{"formula": "Sr3In5", "sg": "No. 63", "xc": "r2SCAN+SOC", "remark": "The undoped crystal's own electrons and holes change the coefficient by 10 μV/K or more up to 10²¹ per cm³ at 300 K, up to 10²¹ at 600 K and up to 10²¹ at 900 K, and the second set's often at heavier doping and lower temperature too. Those values hang on the overlap, and on giving electrons and holes the same relaxation time. r2SCAN can close a real gap. HSE06 gives these bands no gap", "intrinsic Seebeck coefficient along the a axis at 300 K [μV K⁻¹]": 2, "Seebeck tensor component S_bb at 600 K without doping [μV K⁻¹]": 6}
{"formula": "Cu2TiS3", "sg": "No. 12", "xc": "r2SCAN+SOC", "remark": "The undoped crystal's own electrons and holes change the coefficient by 10 μV/K or more up to 10¹⁹ per cm³ at 600 K and up to 10²⁰ at 900 K, and the second set's often at heavier doping and lower temperature too. Those values hang on the gap, and on giving electrons and holes the same relaxation time. r2SCAN usually makes a gap too narrow", "Seebeck coefficient at zero doping and T = 600 K [μV K⁻¹]": 30, "Seebeck coefficient at zero doping and T = 900 K [μV K⁻¹]": 20}
{"formula": "HfAl4C4", "sg": "No. 164", "xc": "r2SCAN+SOC", "remark": "The undoped crystal's own electrons and holes change the coefficient by 10 μV/K or more up to 10²¹ per cm³ at 300 K, up to 10²¹ at 600 K and up to 10²¹ at 900 K, and the second set's often at heavier doping and lower temperature too. Those values, of which some even have their sign reversed, hang on the overlap, and on giving electrons and holes the same relaxation time. r2SCAN can close a real gap", "intrinsic Seebeck coefficient along the a axis at 900 K [μV K⁻¹]": -2, "thermoelectric power of the undoped crystal parallel to the c axis at 300 K [μV K⁻¹]": -1, "thermoelectric power of the undoped crystal parallel to the c axis at 600 K [μV K⁻¹]": 26, "thermoelectric power of the undoped crystal parallel to the c axis at 900 K [μV K⁻¹]": 63}
{"formula": "Ge5Si11", "sg": "P1", "xc": "HSE06+SOC", "Seebeck coefficient at zero doping and T = 900 K [μV K⁻¹]": -29}